Computed values

formula	space group	functional	mean high-frequency relative permittivity	mean long-wavelength refractive index
SrZrAs2O8	C2/m	r2SCAN meta-GGA	3.119	1.766